Compound; Space group; Case; Functional; Remark; Result; expt.
Mn3Sn2Al; Cmmm; -; PET-OMat-S (machine-learned potential); "not the ground state; without LO-TO splitting"; top zone-centre optical mode 271 cm-1; -
SeOF2; P1; -; rVV10; without LO-TO splitting; top zone-centre optical mode 931 cm-1; -
CuGaSe2; P3m1; -; HLE17; -; density of states N(E) averaged over approximately EF ± 0.2 eV 0.132 states/eV per atom; -
SrPdAg4; P-6m2; -2% biaxial strain in the (10-10) plane; PET-OMAD-S (machine-learned potential); -; "strain energy Es 7.727 meV per atom; ⟨σ∥⟩ (tension positive) -3.156 GPa"; -
NbAgCo3Ni; R3m; biaxial ε∥ = +1.5%, (0001) plane; DFT (PBEsol); -; net magnetization 0.38 μ_B/atom; -
Mg4Bi; P-3m1; -; HSE06 hybrid DFT; -; calculated energy band gap 0.00 eV; -
Ba2FeCd; R3m; -; r2SCAN meta-GGA; -; volume 42.0 Å^3/atom; -
YWN3; Pm; biaxial ε∥ = -1.2%, (001) plane; r2SCAN meta-GGA; -; volume 15.1 Å^3/atom; -
wurtzite CdS; P63mc; [1-100] axis strained uniaxially by -0.5%; r2SCAN meta-GGA; -; "minimum optical phonon frequency ω_min at the Γ point (imaginary modes negative) 41.61 cm-1; lattice thermal conductivity (κxx + κyy + κzz)/3 at room temperature 14.20 W/(m K); κph(300 K) perpendicular to the c axis 13.99 W/(m K); lattice thermal conductivity in the c direction at room temperature 14.63 W/(m K); directionally averaged lattice thermal conductivity at room temperature without isotope scattering 14.95 W/(m K)"; "unstrained CdS (P63mc): thermal conductivity = 20 W/(m K) (300 K, approximate), thermal conductivity = 20 W/(m K) (along c, 300 K); unstrained CdS (greenockite, P63mc): thermal conductivity = 14 W/(m K) (in the basal plane)"
Cs2H6GeO6; R-3; -; r2SCAN meta-GGA; without LO-TO splitting; top zone-centre optical mode 3733 cm-1; -
RbScTe2; R-3m; -; PET-OMat-S (machine-learned potential); -; "Voigt–Reuss–Hill shear modulus 17.56 GPa; VRH Young's modulus 43.85 GPa; elastic tensor component C11 53.35 GPa; elastic tensor component C12 14.68 GPa; elastic tensor component C13 18.00 GPa; elastic tensor component C33 53.40 GPa"; -
Cd5SSeTe3; R3m; -; DFT (PBEsol); -; volume 30.9 Å^3/atom; -